At the DFT (r2SCAN) level, InSiO3 in P-31m (on the lattice of InGeO3) shows a hole effective mass m_h* harmonically averaged over directions of 1.056 m₀, a Hill-averaged shear modulus G_H of 55.69 GPa, a Hill Young's modulus E_H of 138.4 GPa, a c11 of 204.1 GPa and a c12 of 67.73 GPa.
According to DFT (r2SCAN), Cd2PbSe2Te in P3m1 has an average volume per atom of 26.7 Å3/atom.